| crystal | case | functional | remark | result |
|---|---|---|---|---|
| *CH3CH2CH2 → *CH3CHCH2 + *H over Ru(10-15) | - | r2SCAN+rVV10//rev-vdW-DF2 | the same calculation in rev-vdW-DF2 missed its lab check | activation energy from the adsorbed reactant 0.06 eV |
| surface reaction MoI2_ads → MoI_ads + I_ads on Mo(110) with 10.7 × 10¹⁴ cm⁻² of preadsorbed N | cell cross-section 1.12 nm^2 | optB88-vdW//rev-vdW-DF2 | the same calculation in rev-vdW-DF2 missed its lab check on clean surfaces' barriers; the surface itself rearranges; the layer has a lower arrangement that the search missed; the barrier may be too high, as the path starts above the reactants' lowest state; the layer rearranges into a higher form than its reference, and a lower one may exist | activation energy from the adsorbed reactant 1.57 eV |
| CH2CH* dissociation to C2H2* and H* on NiSi(010) with mixed Ni/Si termination (indexed with b < a < c) | - | rev-vdW-DF2 | this method missed its lab check | activation energy from the adsorbed reactant 0.77 eV |
| the reaction CH* → C* + H* on Ir(111) | - | optB88-vdW//rev-vdW-DF2 | the same calculation in rev-vdW-DF2 missed its lab check | activation energy from the adsorbed reactant 1.17 eV |
| the reaction chd* → cyclo[CH2CHCHCHCHCH]* + H* on Rh(111) | chd: 1,3-cyclohexadiene | optB88-vdW//rev-vdW-DF2 | the same calculation in rev-vdW-DF2 missed its lab check; the saddle is mainly another motion than the bond's breaking | activation energy from the adsorbed reactant 0.32 eV; transition-state level on the energy profile, with the gas-phase reactant as zero -1.98 eV |
| the reaction Cu(acac)2* → Cu(CH3C(O)CHC(CH2)O)(acac)* + H* on Al-terminated θ-CuAl2(001) precovered with 2.7 C2H5 per nm² | 1.83 nm² cell, acac: acetylacetonate | r2SCAN+rVV10//rev-vdW-DF2 | the same calculation in rev-vdW-DF2 missed its lab check on clean surfaces' barriers; the surface itself rearranges; a bond is so stretched that an adsorbate may be little more than its pieces; it may split as it lands | activation energy from the adsorbed reactant 0.85 eV |
| reaction of adsorbed Mo(NH3)F3 to form adsorbed Mo(NH2)(HF)F2 at the molybdenum/nitrogen-terminated (001) face of beta-phase Mo2N | - | RPBE//rev-vdW-DF2 | - | activation energy from the adsorbed reactant 1.15 eV |
| the reaction SiH2Br* → SiH2* + Br* on Si-terminated hexagonal MoSi2(10-11) | - | rev-vdW-DF2 | this method missed its lab check | activation energy from the adsorbed reactant 0.03 eV |
| dissociation step *CHNH2 → *NH2 + *CH on the (110) facet of IrAl terminated by both Al and Ir | - | rev-vdW-DF2 | this method missed its lab check | activation energy from the adsorbed reactant 1.14 eV |
| surface step cyclo[CH(SiI3)CHCHCHCH]* → cyclo[CH(SiI2)CHCHCHCH]* + I* on the Si-terminated C54-TiSi2(111) surface | - | optB88-vdW//rev-vdW-DF2 | the same calculation in rev-vdW-DF2 missed its lab check; the barrier may be too low, as DFT didn't follow the whole path | activation energy from the adsorbed reactant 0.67 eV; transition-state level on the energy profile, with the gas-phase reactant as zero -0.46 eV |